First-principles data

formula & space group & system & method & remark & result \\
\hline
SrRhAs & P213 & (001) surface, 9.7 Å film & PBEsol & - & work function 3.48 eV \\
Ca6SeS5 & C2/m & - & HSE06 & - & volume 23.7 Å³/atom \\
La6Co2Pd & - & (11-20) film, about 14 Å thick ({10-10} on the underlying hexagonal axes) & MVS & - & work function 2.52 eV \\
F6MgMn2(0001) surface & R-3, rhombohedral & film 15.2 angstroms in thickness & r²SCAN & - & mean distance to the nearest neighbour 1.987 Å; shortest distance between two atoms 1.893 Å \\
monoclinic CaGe2O5 & - & Nb incorporated on the Ge sublattice (NbGe) (6-fold site), 1 in every 8 substituted & HSE06 & - & substitution energy -2.68 eV \\
C6Ta3Ti2W & P-1, triclinic & neutral C vacancy (VC) (next to 3 Ta and 3 Ti), supercell size: 24 atoms & HSE06 & - & density of states within about 0.4 eV of the Fermi level 0.268 states/eV per atom \\
LaO4V(001) surface & I41/a, tetragonal & film 8.9 angstroms in thickness & r²SCAN & - & electron affinity 3.75 eV \\
AsPtSb & P213, cubic & neutral Pt-on-As antisite (PtAs), 48-atom simulation cell, with respect to the elemental phases & PBEsol & - & defect formation energy 1.84 eV \\
Fr2PdH6 & Fm-3m & neutral H vacancy, 36-atom cell & PBEsol & - & net spin moment of the cell 1 μB \\
MoTaW2 & - & (010) film, roughly 11 angstroms thick, using the ordered phase's crystallographic axes, outermost molybdenum atoms replaced by niobium & LDA & - & density of states within about 0.2 eV of the Fermi level 0.707 states/eV per atom \\
NiScZn4 & Pmma, orthorhombic & W incorporated on the Sc sublattice (WSc), 1 in every 4 substituted & r²SCAN+SOC & - & substitution energy 3.00 eV \\
CoCuFeGe2 & Pmma, orthorhombic & - & r²SCAN & doubtful: the cells may be in different spin or electronic states, so their differences needn't come from the stated change & volume 12.5 Å³/atom \\
Cl5Cs2IrO & Cmcm, orthorhombic & Se incorporated on the O sublattice (SeO), 1 in every 4 substituted & PBEsol & doubtful: two programs disagree under PBEsol & net spin moment of the cell 8 μB \\
B2C2Y & P4/mbm, tetragonal & - & r²SCAN & - & density of states within about 0.4 eV of the Fermi level 0.167 states/eV per atom \\
FeKSSe & P2, monoclinic & neutral S vacancy (VS), supercell size: 32 atoms & r²SCAN & - & net spin moment of the cell 0.000 μB; largest spin moment on one atom 3.381 μB \\
NiZn2Al6 & P-62m & - & PBEsol+DMFT & - & calculated band gap 0.00 eV \\
α-O4SrU(11-20) surface & - & film 5.8 angstroms in thickness & HISS & - & calculated smallest direct gap 4.107 eV \\
BaCu2Mg & R-3m, rhombohedral & - & PBEsol & - & energy of formation -0.03 eV/atom \\
Co4Ge3Nb4Si & P-43m, cubic & - & OFR2 & - & mean electron mass 0.26 m_e \\
Ga2La5Sn & I4/mcm, tetragonal & neutral Sn-on-La antisite (SnLa) (6-fold site), 32-atom simulation cell, with respect to the elemental phases & r²SCAN & - & defect formation energy -0.60 eV \\
Hf3ZrS2Se6 & P3m1 & neutral Se vacancy (site 6 of 6), 36-atom cell, from the pure elements & r²SCAN+D3(BJ) & - & defect formation energy 3.58 eV \\
Sb3Se2Te2(010) surface & C2/m, monoclinic & film 10.7 angstroms in thickness & HSE06 & doubtful & work function 4.45 eV \\
HfPt3S8 & C2/m, monoclinic & - & rVV10 & - & volume 20.6 Å³/atom \\
NbS2Se2W & C2/m, monoclinic & sheet, 1 monolayer & r²SCAN+D3(BJ) & - & density of states within about 0.2 eV of the Fermi level 0.461 states/eV per atom \\
Ni2ScTi(110) surface & P4/mmm, tetragonal & film 8.5 angstroms in thickness & PBEsol & - & surface energy 1.56 J/m2 \\
GaMnRh2(110) surface & Fm-3m, cubic & film 4.2 angstroms in thickness & PBEsol+DMFT & - & largest lasting moment of a d shell in the paramagnet 4.053 μB; largest instantaneous moment of a d shell 4.142 μB \\
Sc6SiTe5(010) surface & C2/m, monoclinic & film 18.3 angstroms in thickness & r²SCAN & - & surface energy 0.62 J/m2 \\
GaNiO3 & - & (001) film, approximately 9 Å in thickness, {0001}-oriented in the parent hexagonal frame, scandium in place of the outermost gallium & r²SCAN & - & calculated band gap 0.87 eV \\
HgS3Te2Zn4 & R3m, rhombohedral & - & PBEsol & - & shear modulus (Hill average) 23.81 GPa; Young's modulus (Hill average) 63.07 GPa; elastic constant C11 92.10 GPa; elastic constant C12 45.38 GPa; elastic constant C13 38.68 GPa; elastic constant C33 110.8 GPa \\
Ag2AlCo3(100) surface & C2/m, monoclinic & film 8.1 angstroms in thickness & WC & - & work function 4.02 eV \\
PtNi5Ga2 & I4/mmm & neutral Ni vacancy (next to 4 Ga and 8 Ni), 32-atom cell, from the pure elements & PBEsol & - & defect formation energy 1.44 eV \\
CdWSe4 & Pnc2 & - & revTPSS & doubtful: it includes the strain energy of another functional's geometry & energy of formation -0.13 eV/atom \\